Computed values

LaNiAs [P63/mmc] by r2SCAN -> bulk resistivity times mean free path along the axis where the product is largest 67.2 ×10⁻¹⁶ Ω m²
Ti₅RhIr₄ [P4/mmm] by r2SCAN -> bulk resistivity times mean free path along the axis where the product is largest 8.90 ×10⁻¹⁶ Ω m²
Ba2RhZn [P21/m] by r2SCAN -> bulk resistivity times mean free path along the axis where the product is largest 42.4 ×10⁻¹⁶ Ω m²
SnBi [I4̄m2] by r²SCAN+rVV10 -> bulk resistivity times mean free path along the axis where the product is largest 9.37 ×10⁻¹⁶ Ω m²
BaAu4In4 [P42/nmc] by r2SCAN -> bulk resistivity times mean free path along the axis where the product is largest 22.4 ×10⁻¹⁶ Ω m²
Ba₂Sr₄As₃O₂ [I4/mmm] by r²SCAN+rVV10 -> bulk resistivity times mean free path along the axis where the product is largest 674 ×10⁻¹⁶ Ω m²
La₃NTeSe [P2₁/m] by r²SCAN+rVV10 -> bulk resistivity times mean free path along the axis where the product is largest 101 ×10⁻¹⁶ Ω m²
Ti7V6 [R-3m] by r2SCAN -> bulk resistivity times mean free path along the axis where the product is largest 32.7 ×10⁻¹⁶ Ω m², degree of transport spin polarisation 23 %
CaPt₂Sn [P6₃/mmc] by r2SCAN -> bulk resistivity times mean free path along the axis where the product is largest 16.5 ×10⁻¹⁶ Ω m²
Ta4C2SbAs [P-6m2] by r2SCAN -> bulk resistivity times mean free path along the axis where the product is largest 13.8 ×10⁻¹⁶ Ω m²
NbGe₂ [Fddd] by r2SCAN -> bulk resistivity times mean free path along the axis where the product is largest 31.1 ×10⁻¹⁶ Ω m²
MgAg4Au4 [I4/mmm] by r2SCAN -> bulk resistivity times mean free path along the axis where the product is largest 12.1 ×10⁻¹⁶ Ω m²
V₄GaC₂Sb [P6̄m2] by r2SCAN -> bulk resistivity times mean free path along the axis where the product is largest 38.4 ×10⁻¹⁶ Ω m², degree of transport spin polarisation -17 %
ordered SrIr₂Sn₀.₅Ge₁.₅ [P4̄m2] by r2SCAN -> bulk resistivity times mean free path along the axis where the product is largest 71.1 ×10⁻¹⁶ Ω m²
La₅CS₄ [I4/m] by r2SCAN -> bulk resistivity times mean free path along the axis where the product is largest 19.0 ×10⁻¹⁶ Ω m²
FeCoNi₂ [Cmmm] by r2SCAN -> bulk resistivity times mean free path along the axis where the product is largest 8.88 ×10⁻¹⁶ Ω m², degree of transport spin polarisation 64 %
CaAg₉Sn₂ [R3̄m] by r2SCAN -> bulk resistivity times mean free path along the axis where the product is largest 18.9 ×10⁻¹⁶ Ω m²
CaPt5Si3 [Cmcm] by r2SCAN -> bulk resistivity times mean free path along the axis where the product is largest 33.2 ×10⁻¹⁶ Ω m²
Sb₂Se [C2/m] by r²SCAN+rVV10 -> bulk resistivity times mean free path along the axis where the product is largest 28.8 ×10⁻¹⁶ Ω m²
NiRh₂Cu [P4mm] by r2SCAN -> bulk resistivity times mean free path along the axis where the product is largest 9.06 ×10⁻¹⁶ Ω m², degree of transport spin polarisation -8 %
AgCuSbTe₃ [P2₁/m] by r²SCAN+rVV10 -> bulk resistivity times mean free path along the axis where the product is largest 35.3 ×10⁻¹⁶ Ω m²
La₂AuC₂ [C2/c] by r2SCAN -> bulk resistivity times mean free path along the axis where the product is largest 47.8 ×10⁻¹⁶ Ω m²
Sc₃Fe₇Al₂ [R3̄m] by r2SCAN -> bulk resistivity times mean free path along the axis where the product is largest 21.1 ×10⁻¹⁶ Ω m², degree of transport spin polarisation 55 %
Mg₃Au₂Ga [Immm] by r2SCAN -> bulk resistivity times mean free path along the axis where the product is largest 24.2 ×10⁻¹⁶ Ω m²
Ti5Mo [P-1] by r2SCAN -> bulk resistivity times mean free path along the axis where the product is largest 19.9 ×10⁻¹⁶ Ω m²
SrLaZn₂ [P4/mmm] by r2SCAN -> bulk resistivity times mean free path along the axis where the product is largest 21.7 ×10⁻¹⁶ Ω m²
SrNiSi [Pnma] by r2SCAN -> bulk resistivity times mean free path along the axis where the product is largest 50.0 ×10⁻¹⁶ Ω m²
Sc₂HfCo₉ [R3̄m] by r2SCAN -> bulk resistivity times mean free path along the axis where the product is largest 14.7 ×10⁻¹⁶ Ω m², degree of transport spin polarisation 61 %
LaMg₁₀Ag₂ [Fmmm] by r2SCAN -> bulk resistivity times mean free path along the axis where the product is largest 20.1 ×10⁻¹⁶ Ω m²
LaGa₃ [C2/m] by r2SCAN -> bulk resistivity times mean free path along the axis where the product is largest 66.5 ×10⁻¹⁶ Ω m²
CaY₂ScS₄ [P2/m] by r2SCAN -> bulk resistivity times mean free path along the axis where the product is largest 16.2 ×10⁻¹⁶ Ω m²
V₅GaAl₂ [I4/mmm] by r2SCAN -> bulk resistivity times mean free path along the axis where the product is largest 14.9 ×10⁻¹⁶ Ω m²